First-principles data

Calculations on an O atom (neighbours Zn at 1.97 Å (which has 4 O), Zn at 2.03 Å (4 O), In at 2.14 Å (5 O), In at 2.19 Å (5 O)) in a-InGaZnO (In:Ga:Zn = 5:1:3) (quenched, defect-free, sample ID 3, 1 eV broadening applied, energy calibrant: measured ZnO peak) with r2SCAN with half a core hole (remark: not checked against measurements; a learned potential made the glass) yield a peak cross-section of the O K-edge absorption (1st of 3 peaks) of 1.04 Mb, a peak cross-section of the O K-edge absorption (2nd of 3 peaks) of 0.81 Mb and a peak cross-section of the O K-edge absorption (3rd of 3 peaks) of 0.48 Mb.

With transition-state theory on RPBE//r2SCAN+rVV10, we obtain for the reaction SiH2(g) + CH3* → CH2(SiH3)* (insertion in a surface bond) at a surface C atom at a step's edge on 4H-SiC(0001) with bilayer-height steps and H termination away from the reaction site (H on an adjacent C, 2.62 nm² surface cell) (remark: not checked against measurements; a structure isn't fully relaxed) a log10 of the rate of crossing the barrier in s⁻¹ (from the gas at 1 Torr, per free site, 1100 °C) of -0.3, a log10 of the rate of crossing the barrier in s⁻¹ (from the gas at 1 Torr, per free site, 1350 °C) of 0.2 and a log10 of the rate of crossing the barrier in s⁻¹ (from the gas at 1 Torr, per free site, 1600 °C) of 0.7.

Calculations on one F atom on free-standing graphene with a single C vacancy with RPBE-D3(0) on r2SCAN+rVV10 geometries (remark: r2SCAN+rVV10 missed the one such barrier measured; only between two bound sites, not for getting free; partly strain, at r2SCAN+rVV10's lattice constant) yield a barrier to pass through the sheet from where it lands of 3.30 eV.

With scalar-relativistic PBE0, we obtain for an isolated pair of neutral Ar and Te atoms (lowest electronic state found, relative to the separate atoms) (remark: not checked against measurements) an interaction energy (0.6 Å apart) of 988.2 eV, an interaction energy (0.7 Å apart) of 590.9 eV, an interaction energy (0.8 Å apart) of 373.1 eV, an interaction energy (0.9 Å apart) of 248.1 eV, an interaction energy (1 Å apart) of 169.0 eV and an interaction energy (1.1 Å apart) of 116.5 eV.

With vdW-DF2, we obtain for COS adsorbed on Ru(0001), with a full layer of H in fcc hollows (coverage 0.99 per nm², intact) (remark: not checked against measurements; partly dissociated, with a bond stretched by over 18%; at best metastable, as a reacted form is lower in r2SCAN+rVV10) an adsorption energy (negative if bound) of 0.60 eV.

With HSE06 ΔSCF, we obtain for the mean line of the regular Si atoms inside the amorphous SiO2 in a stack of SiO<sub>2</sub> on Si<sub>0.5</sub>Ge<sub>0.5</sub>(001) biaxially strained to the Si lattice constant (remark: one small model of the interface; the alloy is an ordered stand-in; the frozen core made Si's shifts 12% too large in test molecules; includes this model's interface dipole) a core-level Si 2p binding-energy shift (relative to the mean line inside the Si0.5Ge0.5) of 4.20 eV.

With RPBE//PBE0-D3(BJ), we obtain for the gas-phase reaction SiH3OC(CF3)(CHC(CF3)(O)) → SiH3OC(CF3)(CHCO) + CF3 (remark: not checked against measurements) a reaction enthalpy at 298 K of 272.1 kJ/mol.

Calculations on the gas-phase reaction HF + Si(NH2)(OSiH3)3 → NH3 + SiF(OSiH3)3 (second reactant: a molecular model of an amino group on oxide; surface modeled: silicon oxynitride) with transition-state theory with Eckart tunneling on ωB97M-V//ωB97X-D3(BJ) (remark: not checked against measurements; overstated, as the saddle lies below the reactants) yield a log10 of the reaction probability per collision (100 °C, high-pressure limit) of -7.0, a log10 of the reaction probability per collision (200 °C, high-pressure limit) of -6.7, a log10 of the reaction probability per collision (300 °C, high-pressure limit) of -6.5 and a log10 of the reaction probability per collision (400 °C, high-pressure limit) of -6.3.

With ωB97M-V/SMD//B3LYP-D4, we obtain for OH⁻ attack on cluster-modeled low-k organosilicate (Si(OSiH<sub>3</sub>)<sub>2</sub>(CH<sub>3</sub>)-OSiH<sub>3</sub>) in water with Si-O bond rupture (3 added explicit waters, c(etchant) = 1 mol/L, along the associative path) (remark: this method missed its lab check) an electronic energy of the reactant complex relative to the separated reactants of -30.9 kJ/mol, an electronic energy of the first transition state relative to the separated reactants (Si-O forms) of -21.8 kJ/mol, an electronic energy of the intermediate relative to the separated reactants (adduct) of -63.2 kJ/mol, an electronic energy of the second transition state relative to the separated reactants (Si-O breaks) of -50.0 kJ/mol and an electronic energy of the product complex relative to the separated reactants of -73.7 kJ/mol.

Calculations on polar orthorhombic (Pca21) ZrO2 with Ba on 6.25% of the cation sites and W on 6.25% of the cation sites (stress-free, one quasi-random Zr28Ba2W2O64 cell) with DFT (PBEsol) (remark: linear only in small fields; functionals disagree widely) yield a mean static permittivity (at fixed strain) of 34.5, a static permittivity along the long axis a (at fixed strain) of 26.2, a static permittivity along b (at fixed strain) of 37.2 and a static permittivity along the polar axis c (at fixed strain) of 40.1.

With r2SCAN-D4//ωB97X-D3(BJ), we obtain for the gas-phase electron-impact dissociative ionization Ir(CO)(NO) + e⁻ → CO⁺ + Ir(NO) + 2e⁻ (remark: not checked against measurements) a thermochemical threshold energy at 0 K of 16.82 eV.

With ωB97M-V/SMD//B3LYP-D4, we obtain for the intermediate in the aqueous cleavage of the Si-O bond of SiH(OSiH3)2-OSiH3 (a cluster model of hydrogen silsesquioxane) by water (helped by H3PO4) (3 further explicit waters, etchant at 1 mol/L, associative path; at this point: adduct) a Si-O Wiberg bond order (bond to the leaving group) of 0.68, an intrinsic atomic orbital charge on the central Si of 1.61 e and an intrinsic atomic orbital charge on the leaving O of -0.99 e.